Relaxed structures from a DFT study of C on As's site at the As core of the 30° Shockley partial in AlAs (F-43m)

They can include metastable forms and reference structures, such as a clean host or a free molecule. Learned potentials proposed many of the starting structures, and made any amorphous part.

The defect in the dipole's cell (Al288As287C, charge -3), relaxed in r2SCAN:
576
Lattice="21.4726 -19.6914 0.9582 20.3661 19.6914 -0.876 0 0 16.0645" pbc="T T T"
As 12.513 9.41 -0.374
Al 14.847 10.221 -0.252
Al 28.787 10.28 -0.311
As 17.196 6.096 -0.205
As 24.191 6.139 -0.176
Al 19.517 6.929 -0.172
Al 26.502 6.965 -0.231
As 19.508 9.394 -0.184
As 26.481 9.422 -0.232
Al 21.831 10.222 -0.178
As 14.874 12.689 -0.226
Al 24.162 13.512 -0.166
Al 24.252 3.68 -0.121
As 21.841 12.683 -0.139
Al 17.208 13.507 -0.15
As 17.268 15.968 -0.059
As 24.194 15.968 -0.082
Al 14.821 0.243 0.024
Al 19.603 16.805 -0.034
C 12.977 -0.466 0.104
Al 26.9 -2.866 0.222
Al 13.014 -2.478 0.225
As 29.341 -6.961 0.387
Al 10.787 -6.222 0.442
As 10.878 -3.814 0.441
As 31.688 -3.599 0.372
Al 31.669 -6.088 0.476
As 8.437 -6.969 0.6
Al 6.142 -2.874 0.747
Al 34.043 -2.819 0.829
As 6.245 -0.42 0.998
Al 3.985 0.418 1.005
As 41.243 -0.422 1.071
Al 38.957 0.416 1.133
As 34.204 -0.372 1.227
As 4.253 2.875 1.232
Al 6.637 3.629 1.331
As 6.669 6.11 1.404
Al 34.541 3.758 1.478
As 34.582 6.206 1.511
As 11.469 2.705 1.646
As 32.232 3.026 1.635
Al 9.017 6.902 1.564
Al 11.346 10.254 1.612
Al 12.016 0.219 1.713
As 13.705 6.119 1.708
Al 29.953 7.022 1.656
As 29.944 9.463 1.674
As 9.701 -0.632 1.802
Al 13.747 3.645 1.766
Al 27.717 3.688 1.828
As 20.705 6.13 1.841
As 27.662 6.149 1.77
Al 16.029 6.936 1.787
Al 23.021 6.951 1.831
As 16.021 9.403 1.767
As 22.998 9.409 1.824
Al 18.347 10.222 1.821
Al 25.315 10.234 1.784
As 25.316 12.685 1.821
As 30.073 -0.429 1.919
As 18.451 2.855 1.883
As 25.415 2.86 1.893
Al 20.761 3.671 1.897
As 18.363 12.685 1.859
Al 20.688 13.51 1.878
Al 23.058 16.807 1.945
As 16.267 -0.417 1.988
As 23.244 -0.422 2.036
Al 18.559 0.398 2.001
Al 25.548 0.401 2.004
As 20.733 15.969 1.965
As 18.751 -16.81 2.212
Al 21.074 -15.985 2.18
Al 21.133 -6.146 2.248
As 21.074 -3.69 2.174
As 14.12 -3.64 2.183
Al 16.42 -2.858 2.186
Al 23.387 -2.878 2.18
As 21.142 -13.523 2.252
Al 16.524 -12.676 2.307
Al 23.472 -12.711 2.267
As 16.526 -10.221 2.325
As 23.491 -10.247 2.288
Al 18.842 -9.412 2.283
Al 25.824 -9.444 2.34
As 18.818 -6.957 2.259
As 25.811 -6.979 2.302
Al 14.175 -6.096 2.294
As 28.093 -3.694 2.272
Al 30.415 -2.832 2.308
Al 32.205 0.673 2.303
Al 11.908 -9.454 2.437
As 11.91 -7.027 2.442
Al 28.139 -6.156 2.371
Al 9.623 -3.026 2.387
As 30.499 -10.298 2.475
As 32.837 -6.952 2.516
Al 7.264 -6.171 2.625
Al 35.181 -6.162 2.73
As 7.283 -3.733 2.706
As 35.235 -3.698 2.819
Al 37.59 -2.885 2.916
As 2.794 -0.421 2.97
Al 7.653 0.292 3.003
Al 0.524 0.422 3.03
As 37.804 -0.428 3.123
Al 35.507 0.377 3.221
As 7.856 2.765 3.325
As 35.658 2.861 3.447
Al 33.431 7.015 3.541
Al 10.238 3.508 3.606
As 10.2 6.023 3.584
As 12.514 9.406 3.642
Al 31.138 3.835 3.676
As 31.101 6.267 3.662
Al 12.511 6.92 3.693
Al 28.782 10.263 3.699
As 14.958 2.848 3.819
As 28.883 2.864 3.825
As 17.217 6.134 3.811
As 24.189 6.136 3.838
Al 19.536 6.948 3.844
Al 26.499 6.966 3.783
As 19.518 9.409 3.831
As 26.474 9.419 3.782
Al 14.846 10.225 3.764
Al 21.839 10.23 3.837
As 14.867 12.695 3.792
Al 24.169 13.518 3.843
As 21.938 2.856 3.917
Al 17.267 3.67 3.875
Al 24.245 3.677 3.893
As 21.848 12.688 3.873
Al 17.202 13.509 3.87
As 24.207 15.971 3.919
As 12.879 -0.435 3.994
As 19.751 -0.414 4.03
As 26.681 -0.423 4.045
Al 15.153 0.381 4.012
Al 22.055 0.398 4.024
Al 28.984 0.384 3.964
As 17.255 15.971 3.967
Al 19.59 16.806 3.988
As 22.219 -16.808 4.181
Al 17.595 -15.987 4.235
Al 24.566 -15.992 4.201
As 17.596 -3.687 4.197
As 24.57 -3.699 4.213
Al 13.004 -2.877 4.225
Al 19.894 -2.867 4.169
Al 26.891 -2.872 4.247
As 17.664 -13.52 4.301
As 24.631 -13.527 4.277
Al 19.984 -12.702 4.268
As 19.998 -10.24 4.29
Al 15.364 -9.389 4.337
Al 22.322 -9.428 4.292
As 22.304 -6.967 4.266
As 15.335 -6.934 4.308
Al 24.629 -6.159 4.294
Al 17.649 -6.137 4.267
Al 26.981 -12.744 4.358
As 27.002 -10.266 4.361
As 13.066 -10.236 4.438
As 29.345 -6.961 4.403
Al 10.74 -6.2 4.442
As 10.737 -3.777 4.42
As 31.701 -3.592 4.385
Al 29.338 -9.446 4.46
Al 31.673 -6.086 4.491
As 8.415 -6.989 4.61
Al 6.158 -2.857 4.748
Al 34.079 -2.851 4.834
As 6.247 -0.409 4.928
Al 32.272 0.672 4.893
Al 3.986 0.415 4.97
As 41.201 -0.419 5.108
Al 38.911 0.416 5.174
As 4.263 2.871 5.236
As 34.41 -0.44 5.265
Al 6.66 3.597 5.332
As 6.678 6.087 5.405
Al 34.563 3.764 5.479
As 34.59 6.212 5.53
Al 9.024 6.883 5.565
Al 11.347 10.25 5.627
As 9.445 -0.555 5.662
As 11.447 2.789 5.701
As 32.274 3.005 5.656
As 13.708 6.124 5.726
Al 29.947 7.033 5.688
As 29.937 9.472 5.698
Al 13.757 3.65 5.8
Al 27.707 3.693 5.818
As 27.657 6.153 5.784
Al 16.033 6.944 5.805
Al 23.025 6.953 5.848
As 16.023 9.41 5.782
As 22.999 9.411 5.841
Al 18.351 10.226 5.837
Al 25.315 10.236 5.8
As 25.312 12.687 5.835
As 18.459 2.863 5.904
As 25.406 2.861 5.906
Al 20.769 3.675 5.918
As 20.71 6.135 5.859
As 18.369 12.687 5.872
Al 20.694 13.513 5.89
Al 23.072 16.81 5.949
As 30.266 -0.363 5.963
Al 11.647 0.328 5.999
Al 18.597 0.405 6.039
Al 25.511 0.402 6.03
As 20.745 15.971 5.974
As 16.307 -0.413 6.059
As 23.214 -0.424 6.057
As 18.739 -16.81 6.231
Al 21.065 -15.985 6.198
As 21.067 -3.689 6.194
Al 16.423 -2.867 6.196
Al 23.38 -2.878 6.199
As 21.139 -13.522 6.27
Al 16.528 -12.668 6.322
Al 23.47 -12.707 6.284
As 16.524 -10.212 6.342
As 23.493 -10.243 6.304
Al 18.841 -9.411 6.302
As 18.814 -6.956 6.28
As 25.82 -6.97 6.317
Al 14.178 -6.135 6.333
Al 21.129 -6.145 6.266
As 14.13 -3.688 6.266
As 28.119 -3.674 6.286
Al 30.445 -2.796 6.321
Al 25.828 -9.439 6.354
As 11.884 -6.994 6.45
Al 28.151 -6.144 6.386
Al 9.559 -2.859 6.397
As 30.503 -10.312 6.485
Al 11.895 -9.429 6.455
As 32.835 -6.954 6.533
Al 7.258 -6.164 6.636
As 7.271 -3.729 6.716
Al 35.178 -6.163 6.757
As 35.223 -3.698 6.861
Al 37.577 -2.878 6.945
As 2.822 -0.417 6.965
Al 7.604 0.306 6.986
Al 0.548 0.42 7.034
As 37.759 -0.417 7.183
Al 35.461 0.438 7.308
As 7.835 2.779 7.36
As 35.658 2.898 7.475
As 10.191 6.054 7.617
Al 33.424 7.018 7.556
Al 10.202 3.554 7.654
Al 31.115 3.769 7.668
As 31.108 6.219 7.669
Al 12.513 6.924 7.713
As 12.516 9.409 7.659
Al 28.775 10.276 7.717
As 14.955 2.857 7.847
As 28.848 2.887 7.832
As 17.215 6.137 7.828
Al 26.499 6.963 7.802
As 19.518 9.411 7.848
As 26.472 9.419 7.799
Al 14.85 10.224 7.781
As 14.877 12.691 7.808
Al 29.014 0.436 7.914
As 21.942 2.857 7.939
Al 17.268 3.673 7.895
Al 24.25 3.679 7.913
As 24.188 6.138 7.858
Al 19.536 6.95 7.861
Al 21.839 10.232 7.853
As 21.847 12.69 7.89
Al 17.211 13.509 7.884
Al 24.166 13.52 7.857
As 24.203 15.974 7.936
As 26.712 -0.413 8.032
Al 15.107 0.396 8.042
As 17.274 15.97 7.976
Al 19.611 16.806 8.002
As 12.824 -0.416 8.102
As 19.753 -0.414 8.075
Al 22.055 0.399 8.058
As 22.226 -16.809 8.19
Al 24.573 -15.993 8.203
As 17.583 -3.684 8.22
As 24.577 -3.693 8.225
Al 19.887 -2.869 8.191
Al 17.603 -15.977 8.259
As 17.666 -13.51 8.32
As 24.636 -13.528 8.288
Al 19.986 -12.699 8.286
As 20.001 -10.238 8.307
Al 22.324 -9.425 8.308
As 22.306 -6.964 8.281
As 15.331 -6.95 8.348
Al 24.632 -6.154 8.307
Al 17.642 -6.137 8.288
Al 12.949 -2.864 8.267
Al 26.9 -2.865 8.255
Al 26.987 -12.748 8.358
As 27.003 -10.27 8.37
Al 15.36 -9.401 8.363
As 29.344 -6.97 8.418
As 10.678 -3.728 8.421
As 31.688 -3.602 8.405
As 13.049 -10.223 8.457
Al 29.341 -9.457 8.472
Al 10.718 -6.155 8.453
Al 31.67 -6.091 8.509
As 8.406 -6.979 8.624
Al 6.155 -2.864 8.758
Al 34.044 -2.821 8.863
As 6.248 -0.411 8.936
Al 3.99 0.418 8.982
As 41.256 -0.422 9.125
Al 38.967 0.415 9.177
As 34.206 -0.374 9.264
As 4.257 2.876 9.251
Al 6.642 3.634 9.341
As 6.67 6.114 9.424
Al 34.542 3.758 9.511
As 34.584 6.207 9.544
Al 9.021 6.891 9.601
Al 11.348 10.251 9.646
As 11.441 2.794 9.735
As 32.233 3.027 9.668
As 13.706 6.125 9.747
Al 29.953 7.03 9.689
As 29.937 9.473 9.706
Al 13.749 3.652 9.833
As 27.662 6.152 9.803
Al 16.031 6.944 9.825
As 16.024 9.411 9.801
Al 25.311 10.235 9.817
As 9.467 -0.539 9.883
As 30.073 -0.429 9.95
As 18.449 2.859 9.924
As 25.415 2.861 9.927
Al 20.762 3.672 9.935
Al 27.717 3.691 9.861
As 20.706 6.132 9.876
Al 23.021 6.952 9.866
As 22.996 9.409 9.857
Al 18.351 10.228 9.855
As 18.371 12.691 9.893
As 25.307 12.686 9.852
Al 20.698 13.516 9.909
Al 25.544 0.402 10.038
As 20.754 15.976 9.998
Al 23.085 16.813 9.973
As 16.258 -0.409 10.092
As 23.238 -0.421 10.075
Al 18.561 0.401 10.068
As 18.755 -16.811 10.244
Al 21.078 -15.987 10.211
As 21.072 -3.688 10.209
Al 16.4 -2.861 10.217
Al 23.387 -2.877 10.214
Al 11.644 0.347 10.162
As 21.145 -13.525 10.284
Al 16.524 -12.67 10.343
Al 23.475 -12.712 10.298
As 23.493 -10.248 10.318
Al 18.841 -9.412 10.317
As 18.816 -6.957 10.295
As 25.813 -6.979 10.33
Al 21.131 -6.145 10.282
As 14.1 -3.676 10.294
As 28.095 -3.696 10.302
Al 30.416 -2.833 10.339
Al 32.205 0.673 10.335
As 16.523 -10.214 10.366
Al 25.826 -9.445 10.364
Al 28.141 -6.158 10.399
Al 14.161 -6.123 10.36
As 30.503 -10.305 10.509
Al 11.882 -9.394 10.473
As 32.839 -6.953 10.549
As 11.853 -6.943 10.478
Al 9.546 -2.853 10.454
Al 7.251 -6.17 10.653
As 7.265 -3.737 10.729
Al 35.183 -6.163 10.764
As 35.238 -3.699 10.853
Al 37.595 -2.886 10.95
As 2.873 -0.414 11.012
Al 7.55 0.372 10.957
Al 0.579 0.414 11.072
As 37.81 -0.43 11.162
Al 35.511 0.375 11.256
As 7.817 2.82 11.371
As 35.662 2.859 11.477
As 10.191 6.031 11.649
Al 33.428 7.026 11.564
Al 10.213 3.515 11.707
Al 31.139 3.838 11.707
As 31.1 6.271 11.694
Al 12.507 6.917 11.736
As 12.514 9.405 11.678
Al 28.781 10.269 11.733
As 17.209 6.127 11.846
Al 26.499 6.968 11.816
As 26.473 9.423 11.815
Al 14.846 10.224 11.8
As 14.871 12.696 11.827
As 14.938 2.841 11.876
As 28.884 2.865 11.857
Al 17.253 3.662 11.916
Al 24.244 3.677 11.927
As 24.188 6.137 11.872
Al 19.53 6.944 11.878
As 19.517 9.407 11.865
Al 21.838 10.23 11.871
As 21.852 12.691 11.908
Al 17.206 13.51 11.903
Al 24.174 13.519 11.879
Al 28.986 0.385 11.994
As 21.937 2.855 11.953
As 17.265 15.973 12
As 24.22 15.978 11.962
Al 19.603 16.807 12.02
As 19.741 -0.414 12.09
As 26.684 -0.423 12.075
Al 15.074 0.375 12.114
Al 22.049 0.397 12.067
As 22.23 -16.811 12.211
Al 24.573 -15.996 12.222
As 17.587 -3.684 12.224
As 24.573 -3.702 12.243
Al 19.888 -2.868 12.202
Al 17.6 -15.989 12.267
As 17.668 -13.522 12.332
As 24.636 -13.529 12.307
Al 19.988 -12.704 12.299
As 20.002 -10.243 12.321
Al 22.325 -9.43 12.323
As 22.307 -6.97 12.296
Al 24.632 -6.161 12.324
Al 17.643 -6.134 12.3
Al 12.96 -2.857 12.326
Al 26.893 -2.873 12.277
As 12.768 -0.418 12.29
Al 26.979 -12.732 12.376
As 27.001 -10.257 12.387
Al 15.361 -9.382 12.382
As 29.345 -6.958 12.433
As 15.327 -6.925 12.372
As 31.701 -3.592 12.416
As 13.059 -10.221 12.452
Al 29.339 -9.442 12.489
Al 10.696 -6.109 12.506
Al 31.674 -6.085 12.522
As 10.646 -3.651 12.513
As 8.401 -6.98 12.645
Al 6.183 -2.885 12.781
Al 34.08 -2.851 12.864
Al 32.27 0.673 12.924
As 6.382 -0.428 12.981
Al 4.081 0.41 13.028
As 41.23 -0.419 13.14
Al 38.931 0.414 13.206
As 34.406 -0.44 13.295
As 4.265 2.874 13.271
Al 6.629 3.665 13.354
As 6.667 6.137 13.44
Al 34.564 3.763 13.505
As 34.591 6.211 13.549
Al 9.018 6.912 13.609
As 32.274 3.005 13.686
Al 29.948 7.036 13.72
As 29.939 9.476 13.73
Al 11.347 10.257 13.66
As 11.432 2.649 13.793
Al 27.709 3.694 13.849
As 13.692 6.098 13.764
As 27.659 6.155 13.816
Al 16.018 6.925 13.842
As 16.018 9.396 13.816
Al 25.311 10.228 13.836
As 18.449 2.853 13.938
As 25.409 2.861 13.938
Al 13.71 3.616 13.862
As 20.704 6.128 13.892
Al 23.02 6.948 13.881
As 22.995 9.405 13.874
Al 18.345 10.218 13.871
As 18.369 12.682 13.906
As 25.306 12.679 13.876
Al 20.695 13.511 13.925
As 30.267 -0.363 13.994
Al 20.76 3.668 13.952
As 20.751 15.972 14.01
Al 23.08 16.812 13.99
As 16.25 -0.411 14.141
As 23.222 -0.426 14.087
Al 18.55 0.397 14.091
Al 25.517 0.401 14.061
Al 21.074 -15.989 14.229
As 21.07 -3.692 14.221
Al 16.41 -2.856 14.219
Al 23.382 -2.88 14.229
As 18.747 -16.812 14.262
As 21.143 -13.525 14.301
Al 23.474 -12.71 14.315
As 23.495 -10.245 14.336
Al 18.844 -9.411 14.331
As 18.817 -6.957 14.307
As 25.821 -6.971 14.349
Al 21.132 -6.147 14.295
As 28.119 -3.673 14.317
Al 16.53 -12.672 14.351
As 16.528 -10.218 14.372
Al 25.829 -9.439 14.386
Al 14.164 -6.089 14.394
Al 28.151 -6.142 14.417
As 14.107 -3.632 14.352
Al 30.446 -2.796 14.352
As 30.5 -10.291 14.522
Al 11.897 -9.428 14.472
As 11.887 -6.992 14.456
As 32.836 -6.949 14.565
Al 11.905 0.204 14.602
Al 7.253 -6.191 14.683
Al 9.566 -2.992 14.662
Al 35.178 -6.16 14.789
As 7.249 -3.756 14.777
As 35.224 -3.696 14.892
Al 37.577 -2.877 14.973
As 2.873 -0.414 15.008
Al 0.581 0.417 15.066
Al 7.417 0.412 15.09
As 37.756 -0.416 15.205
As 9.611 -0.608 15.334
Al 35.459 0.44 15.335
As 7.805 2.849 15.376
As 35.658 2.901 15.504
As 10.183 6.059 15.648
Al 33.429 7.006 15.578
Al 10.22 3.559 15.683
Al 31.115 3.768 15.699
As 31.11 6.217 15.699
Al 12.507 6.925 15.744
Al 29.016 0.435 15.946
As 14.917 2.758 15.874
As 28.849 2.886 15.863
Al 17.226 3.619 15.925
As 21.945 2.857 15.968
As 19.764 -0.419 16.092
As 26.716 -0.414 16.063
Al 22.061 0.399 16.083
As 22.23 -16.811 16.227
Al 24.574 -15.997 16.244
As 17.587 -3.683 16.24
Al 19.889 -2.874 16.216
Al 17.605 -15.979 16.288
As 17.667 -13.515 16.349
As 24.635 -13.531 16.323
Al 19.987 -12.7 16.316
As 20.003 -10.239 16.337
Al 22.325 -9.426 16.339
As 22.308 -6.966 16.312
Al 24.633 -6.156 16.34
Al 17.65 -6.132 16.313
As 24.578 -3.695 16.257
Al 26.98 -12.74 16.405
As 27 -10.264 16.409
Al 15.364 -9.405 16.389
As 15.342 -6.954 16.369
As 13.058 -10.24 16.468
Al 29.336 -9.444 16.508
